We ran PET-OMAD, Reuss's bound at 300 K (on a structure that the potential relaxed and DFT didn't) on YGe3 [Cmcm] and found that its MLIP-predicted bulk modulus (Reuss average) at 300 K is 74 GPa. We ran r²SCAN on monoclinic Ta2VO6(AsO4) [Cm] and found that its density is 4.78 g/cm³ and its atomization energy per atom is 6.23 eV atom⁻¹. We ran r2SCAN+U on rhombohedral Cr3SnO6 [R-3] and found that its magnetic moment per atom is 0.00 μ_B/atom. When monoclinic CoMnF4 [Cm] is calculated with r2SCAN+U, the maximum magnetic moment on an individual atom is 4.25 Bohr magnetons, the saturation magnetization is 0.00 T and the lowest energy among non-FM spin configurations, referenced to FM is -12.2 meV per magnetic atom. We ran r2SCAN+rVV10 on orthorhombic MnThTe3 [Cmcm] and found that its maximum magnetic moment on an individual atom is 4.36 Bohr magnetons, its saturation magnetization is 0.00 T and its lowest energy among non-FM spin configurations, referenced to FM is -20 meV per magnetic atom. We ran HSEsol on Cs2TeO4 [Pnma] and found that its volume per atom is 23.3 Å³/atom. We ran r²SCAN on tetragonal KNaMn2As2 [P4/nmm] and found that its maximum magnetic moment on an individual atom is 4.03 Bohr magnetons, its saturation magnetization is 0.00 T and its lowest energy among non-FM spin configurations, referenced to FM is -416 meV per magnetic atom. When orthorhombic BiRhTe [Pmn2_1] is calculated with r²SCAN, the formation energy is -0.42 eV atom⁻¹. When cubic Ru2HfGe [Fm-3m] is calculated with GGA-PBE, the magnetic moment per atom is 0.00 μ_B/atom. When LuMg2Rh5Bi2 [R-3m] is calculated with r²SCAN, the maximum magnetic moment on an individual atom is 0.37 Bohr magnetons, the saturation magnetization is 0.11 T, the absolute spin polarisation at the Fermi level is 30 % and the lowest energy among non-FM spin configurations, referenced to FM is -0.1 meV per magnetic atom. When monoclinic Li2Ni2TiO5 [Cm] is calculated with r2SCAN+U, the maximum magnetic moment on an individual atom is 1.66 Bohr magnetons, the saturation magnetization is 0.00 T and the lowest energy among non-FM spin configurations, referenced to FM is -15 meV per magnetic atom. We ran r2SCAN+U on FeO(OH) [P212121] and found that its magnetic moment per atom is 0.00 μ_B/atom. We ran r²SCAN on W3Ni3BP2 [P-6] and found that its formation energy is -0.35 eV atom⁻¹. We ran r2SCAN+rVV10 on NbVS4 [Pm] and found that its magnetic moment per atom is 0.00 μ_B/atom. We ran r²SCAN on Gd6FeCuCd [Immm] and found that its calculated energy gap is 0.00 eV. We ran r2SCAN+rVV10 on triclinic PbSb(BF4)F6 [P1] and found that its density is 4.90 g/cm³ and its atomization energy per atom is 4.35 eV atom⁻¹.